Calculated properties

At the PET-MAD-S 1.6 (machine-learned potential) level, BaSrF2Cl2 (R-3m) shows a min. optical phonon freq. at Γ (imag. as negative) of 40.90 cm⁻¹. According to PET-MAD-S 1.6 (machine-learned potential), HfZrN2 (P4mm) has a V/N of 11.9 Å³ per atom. At the GGA-PBE level, ordered Hf0.25Ti0.75Si (Pm) (biaxially strained by +0.75% in the (001) plane) shows a V/N of 15.7 Å³ per atom. According to GGA-PBE, GeSiN2O (P21) (+2.4% (001) biaxial strain, out-of-plane dimension fixed) has a theoretical energy band gap of 3.06 eV. According to PET-MAD-S 1.6 (machine-learned potential), calcio-olivine (Ca2SiO4) (biaxially strained by -1.2% in the (010) plane) has an elastic strain energy of 2.087 meV/atom and an avg. in-plane stress (+ = tension) of -2.020 GPa. According to PET-OMat-S (machine-learned potential), FeB-type ZrSi (biaxially strained by +3% in the (001) plane) has an elastic strain energy of 25.92 meV/atom and an avg. in-plane stress (+ = tension) of 7.450 GPa. According to GGA-PBEsol, PtAuCu2Zn4 (Pmmm) (remark: doubtful) has an a-axis length of 3.547 angstrom. At the GGA-PBEsol level, VSe (Fm-3m) (remark: not the ground state) shows a density of 6.125 g/cm^3, an average nearest-neighbor distance of 2.602 angstrom, an a-axis length of 5.203 angstrom and an average nearest-neighbor distance at the 6-coordinate Se site of 2.602 angstrom.